DFT results

We ran r2SCAN+rVV10 on Rb2MgIBr3 (space group Immm) and found that its me* (DOS) is 0.39 m₀, its 300 K effective density of conduction-band states NC is 6.1e+18 per cm³, its energy difference between the first and second conduction bands is 0.62 eV, its effective mass of a hole (m*h) is 1.2 m₀, its hole density-of-states effective mass is 2.4 m₀ and its VB effective density of states at 300 K is 9.4e+19 per cm³.
We ran DFT (r2SCAN) on orthorhombic Al5V2Ge5 (space group Cmcm, #63) and found that its V 3d orbital occupancy per atom is 4.1, its normalized first moment of the occupied V 3d projected density of states about EF is -2.05 eV, its Al 3p orbital occupancy per atom is 1.9, its normalized first moment of the occupied Al 3p projected density of states about EF is -4.99 eV, its Ge 4s orbital occupancy per atom is 1.3 and its normalized first moment of the occupied Ge 4s projected density of states about EF is -8.94 eV.